DFT results

crystal & system & method & remark & energy of the final state relative to the neutral passivated site alone and H2 in the gas [eV] \\
\hline
an As dangling bond (backed by one As, one Ga and one In) near the interface of Al2O3 on As-terminated In0.5Ga0.5As(001) & 1.4 Å into the In0.5Ga0.5As from interface 2, the lower As-terminated (001) face of In0.5Ga0.5As against Al2O3, total charge 0, reaction: As-H + H′2 → As-H′ + HH′ & DFT (r2SCAN) & one path at one site in one model; an end point may not be fully relaxed; not checked against measurements & 0.15 \\
Si₂Ge-back-bonded Ge dangling bond near the interface of SiO₂ with strain-free Si₀.₂₅Ge₀.₇₅(001) & 0.9 Å into the Si0.25Ge0.75 from interface 1, total charge 0, reaction: Ge-H + H′2 → Ge-H′ + HH′ & HISS & one path at one site in one model; the products have a lower arrangement; the same calculation in HSE06 missed its lab check & 0.72 \\
a Ga dangling bond (backed by three N) near the interface of SiO2 on the polar faces of Al0.25Ga0.75N & 0.6 Å into the Al0.25Ga0.75N from interface 1, the metal face, (0001), of Al0.25Ga0.75N against SiO2, total charge 0, reaction: among the atoms of Ga-H + H′2, a step that breaks Ga-H and H-H and forms Ga-O and H-H & hybrid DFT (HSE06) & one path at one site in one model; the H2 is bound to the site; the products have a lower arrangement; not checked against measurements & 0.26 \\